Calculated properties

formula & case & functional & remark & acceptor transition level of the defect above the valence band maximum (HSE06) [eV] & HSE06 trap depth of the deepest defect level, relative to the nearest band edge [eV] & impurity donor depth below the bottom of the conduction band with the HSE06 hybrid functional [eV] \\
\hline
hexagonal Dy$_2$O$_3$ & Zr-for-Dy substitution & the study of a defect in HSE06 (with r2SCAN's lattice and size correction) & 4f levels left out & 5.27 & 0.64 & 0.64 \\